First-principles data

pristine α-Al2O3(0001), ordered monolayer of the thiol C18H38S (R-SH → RS* + H*, R = octadecyl, H* on a surface anion) | r2SCAN+rVV10 on rev-vdW-DF2 geometries (remark: this kind of calculation missed its lab check) | surface coverage that minimizes the energy per molecule (out of 2.56, 3.41 and 5.11): 3.41 molecules/nm²
pristine RuAl(110), ordered monolayer of the phosphonic acid C6H2F5O3P (R-PO(OH)2 → RPO3H* + ½ H2, R = pentafluorophenyl) | rev-vdW-DF2 (remark: this kind of calculation missed its lab check; r2SCAN+rVV10's magnetism here may be an artefact) | surface coverage that minimizes the energy per molecule (out of 2.66, 3.19 and 3.99): 3.99 molecules/nm²
clean aluminum (111) surface, ordered monolayer of the carboxylic acid C12H24O3 (R-COOH → RCOO* + ½ H2, R = 11-hydroxyundecyl) | optB88-vdW on rev-vdW-DF2 geometries (remark: this kind of calculation missed its lab check) | surface coverage that minimizes the energy per molecule (out of 3.63, 4.15 and 4.84): 4.84 molecules/nm²
unpassivated (0001) face of hexagonal La2O3, ordered monolayer of the alcohol C8H18O (R-OH → RO* + H*, R = octyl, H* on a surface anion) | optB88-vdW on rev-vdW-DF2 geometries (remark: this kind of calculation missed its lab check; at one density or more, includes a rearrangement of the surface) | surface coverage that minimizes the energy per molecule (out of 2.99, 3.74 and 4.99): 3.74 molecules/nm²
H-passivated Si(110) surface with one H per top-layer Si, ordered monolayer of the alkyne C6H10 (Si-H* + R-C≡CH → Si-CH=CHR*, R = butyl) | optB88-vdW on rev-vdW-DF2 geometries (remark: this kind of calculation missed its lab check) | optimal packing density in terms of energy per molecule, comparing 3.19 and 4.79: 3.19 molecules/nm²
bare ZrN(100), ordered monolayer of the thiol C12H26S (R-SH → RS* + ½ H2, R = dodecyl) | optB88-vdW on rev-vdW-DF2 geometries (remark: this kind of calculation missed its lab check) | surface coverage that minimizes the energy per molecule (out of 3.18, 3.82 and 4.77): 3.82 molecules/nm²
clean palladium (111) surface, ordered monolayer of the thiol C4H10S (R-SH → RS* + ½ H2, R = butyl) | BEEF-vdW on rev-vdW-DF2 geometries (remark: this kind of calculation missed its lab check; r2SCAN+rVV10's magnetism here may be an artefact) | surface coverage that minimizes the energy per molecule (out of 3.81, 4.36 and 5.09): 3.81 molecules/nm²
bare CoSi2(111), ending in a Si-Co-Si trilayer, ordered monolayer of the carboxylic acid C13H26O2 (R-COOH → RCOO* + ½ H2, R = dodecyl) | r2SCAN+rVV10 on rev-vdW-DF2 geometries (remark: this kind of calculation missed its lab check; at one density or more, includes a rearrangement of the surface) | surface coverage that minimizes the energy per molecule (out of 3.28, 4.1 and 5.47): 4.10 molecules/nm²
unmodified HfO2(001) in the monoclinic phase, ordered monolayer of the phosphonic acid C7H9O3P (R-PO(OH)2 → RPO3H* + H*, R = benzyl, H* on a surface anion) | BEEF-vdW on rev-vdW-DF2 geometries (remark: this kind of calculation missed its lab check; at one density or more, includes a rearrangement of the surface; at one density or more, protons moved, so the layer isn't quite the equation's product) | optimal packing density in terms of energy per molecule, comparing 2.53 and 3.79: 2.53 molecules/nm²
bare WC(0001), ending in W, ordered monolayer of the phosphonic acid C12H27O3P (R-PO(OH)2 → RPO3H* + ½ H2, R = dodecyl) | r2SCAN+rVV10 on rev-vdW-DF2 geometries (remark: this kind of calculation missed its lab check) | surface coverage that minimizes the energy per molecule (out of 3.42, 3.9 and 4.55): 4.55 molecules/nm²
clean cobalt (0001) surface, ordered monolayer of the alkyne C20H38 (R-C≡CH → RCC* + ½ H2, R = octadecyl) | BEEF-vdW on rev-vdW-DF2 geometries (remark: this kind of calculation missed its lab check) | surface coverage that minimizes the energy per molecule (out of 3.81, 4.76 and 5.44): 3.81 molecules/nm²
bare tetragonal SrTiO3(001), SrO-ended, ordered monolayer of the carboxylic acid C5H10O2 (R-COOH → RCOO* + H*, R = butyl, H* on a surface anion) | r2SCAN+rVV10 on rev-vdW-DF2 geometries (remark: this kind of calculation missed its lab check) | optimal packing density in terms of energy per molecule, comparing 3.3 and 4.95: 3.30 molecules/nm²
hydroxylated rutile SnO2(110), with 4.7 terminal OH and 4.7 bridging OH per nm², ordered monolayer of the aminosilane C22H49NSi (O-H* + R-SiMe2(NMe2) → O-SiMe2R* + HNMe2, R = octadecyl) | rev-vdW-DF2 (remark: this kind of calculation missed its lab check; sensitive to the slab's thickness) | optimal packing density in terms of energy per molecule, comparing 2.33 and 3.11: 2.33 molecules/nm²
bare β-Ga2O3(010), ordered monolayer of the alcohol C4H10O (R-OH → RO* + H*, R = butyl, H* on a surface anion) | optB88-vdW on rev-vdW-DF2 geometries (remark: this kind of calculation missed its lab check; at one density or more, includes a rearrangement of the surface) | surface coverage that minimizes the energy per molecule (out of 1.46, 2.91 and 4.37): 1.46 molecules/nm²
unmodified ZrO2(-111) in the monoclinic phase, ordered monolayer of the phosphonic acid C6H2F5O3P (R-PO(OH)2 → RPO3H* + H*, R = pentafluorophenyl, H* on a surface anion) | r2SCAN+rVV10 on rev-vdW-DF2 geometries (remark: this kind of calculation missed its lab check; at one density or more, protons moved, so the layer isn't quite the equation's product) | optimal packing density in terms of energy per molecule, comparing 2.25 and 3.38: 2.25 molecules/nm²
bare MgO(100), ordered monolayer of the phosphonic acid C4H11O3P (R-PO(OH)2 → RPO3H* + H*, R = butyl, H* on a surface anion) | rev-vdW-DF2 (remark: this kind of calculation missed its lab check; at one density or more, protons moved, so the layer isn't quite the equation's product; at one density or more, the molecules pull a cation off the surface, and may etch it) | surface coverage that minimizes the energy per molecule (out of 3.25, 3.79 and 4.55): 4.55 molecules/nm²
bare rutile TiO2(110), ordered monolayer of the phosphonic acid C4H11O3P (R-PO(OH)2 → RPO3H* + H*, R = butyl, H* on a surface anion) | optB88-vdW on rev-vdW-DF2 geometries (remark: this kind of calculation missed its lab check; sensitive to the slab's thickness; at one density or more, not every molecule is bonded to the surface; at one density or more, protons moved, so the layer isn't quite the equation's product) | surface coverage that minimizes the energy per molecule (out of 2.61, 3.49 and 5.23): 2.61 molecules/nm²
clean niobium (110) surface, ordered monolayer of the thiol C10H5F17S (R-SH → RS* + ½ H2, R = 1H,1H,2H,2H-perfluorodecyl) | rev-vdW-DF2 (remark: this kind of calculation missed its lab check) | surface coverage that minimizes the energy per molecule (out of 2.61, 3.26 and 3.72): 2.61 molecules/nm²
pristine TiN(100), ordered monolayer of the alcohol C10H5F17O (R-OH → RO* + ½ H2, R = 1H,1H,2H,2H-perfluorodecyl) | rev-vdW-DF2 (remark: this kind of calculation missed its lab check) | surface coverage that minimizes the energy per molecule (out of 2.8, 3.2 and 3.74): 3.20 molecules/nm²
clean ruthenium (10-10) surface, ordered monolayer of the carboxylic acid C5H10O2 (R-COOH → RCOO* + ½ H2, R = butyl) | r2SCAN+rVV10 on rev-vdW-DF2 geometries (remark: this kind of calculation missed its lab check) | optimal packing density in terms of energy per molecule, comparing 3.49 and 4.36: 4.36 molecules/nm²
bare AlN(10-10), ordered monolayer of the phosphonic acid C6H6F9O3P (R-PO(OH)2 → RPO3H* + H*, R = 1H,1H,2H,2H-perfluorohexyl, H* on a surface anion) | r2SCAN+rVV10 on rev-vdW-DF2 geometries (remark: this kind of calculation missed its lab check; at one density or more, protons moved, so the layer isn't quite the equation's product) | surface coverage that minimizes the energy per molecule (out of 2.16, 2.59 and 3.24): 2.16 molecules/nm²
bare rutile GeO2(110), ordered monolayer of the amine C18H39N (R-NH2 → RNH2*, R = octadecyl) | BEEF-vdW on rev-vdW-DF2 geometries (remark: this kind of calculation missed its lab check; sensitive to the slab's thickness; at one density or more, not every molecule is bonded to the surface) | surface coverage that minimizes the energy per molecule (out of 2.8, 3.74 and 4.2): 2.80 molecules/nm²
bare w-ZnO(10-10), ordered monolayer of the phosphonic acid C6H2F5O3P (R-PO(OH)2 → RPO3H* + H*, R = pentafluorophenyl, H* on a surface anion) | r2SCAN+rVV10 on rev-vdW-DF2 geometries (remark: this kind of calculation missed its lab check; at one density or more, protons moved, so the layer isn't quite the equation's product) | surface coverage that minimizes the energy per molecule (out of 2.39, 2.98 and 3.98): 2.39 molecules/nm²
bare θ-TaN(0001), ending in Ta, ordered monolayer of the phosphonic acid C4H11O3P (R-PO(OH)2 → RPO3H* + ½ H2, R = butyl) | BEEF-vdW on rev-vdW-DF2 geometries (remark: this kind of calculation missed its lab check; at one density or more, a head's P has sunk onto the metal, so it's no plain phosphonate; at one density or more, a proton has passed between the heads, so the equation gives their average form; at one density or more, a packing that reacted further is lower, so the layer may not last) | surface coverage that minimizes the energy per molecule (out of 3.36, 3.84 and 4.48): 3.84 molecules/nm²
clean iridium (111) surface, ordered monolayer of the phosphonic acid C12H11O3P (R-PO(OH)2 → RPO3H* + ½ H2, R = biphenyl-4-yl) | BEEF-vdW on rev-vdW-DF2 geometries (remark: this kind of calculation missed its lab check) | surface coverage that minimizes the energy per molecule (out of 3.93, 4.49 and 5.24): 3.93 molecules/nm²
clean tantalum (110) surface, ordered monolayer of the thiol C11H24S (R-SH → RS* + ½ H2, R = undecyl) | optB88-vdW on rev-vdW-DF2 geometries (remark: this kind of calculation missed its lab check) | surface coverage that minimizes the energy per molecule (out of 3.72, 4.35 and 5.21): 3.72 molecules/nm²
pristine NiAl(110), ordered monolayer of the phosphonic acid C12H27O3P (R-PO(OH)2 → RPO3H* + ½ H2, R = dodecyl) | r2SCAN+rVV10 on rev-vdW-DF2 geometries (remark: this kind of calculation missed its lab check) | optimal packing density in terms of energy per molecule, comparing 3.46 and 4.33: 4.33 molecules/nm²
pristine GaN(10-10), ordered monolayer of the carboxylic acid C7H6O2 (R-COOH → RCOO* + H*, R = phenyl, H* on a surface anion) | rev-vdW-DF2 (remark: this kind of calculation missed its lab check) | surface coverage that minimizes the energy per molecule (out of 2.43, 3.04 and 4.06): 3.04 molecules/nm²
clean nickel (111) surface, ordered monolayer of the carboxylic acid C3H6O2 (R-COOH → RCOO* + ½ H2, R = ethyl) | BEEF-vdW on rev-vdW-DF2 geometries (remark: this kind of calculation missed its lab check) | surface coverage that minimizes the energy per molecule (out of 3.85, 4.81 and 5.5): 4.81 molecules/nm²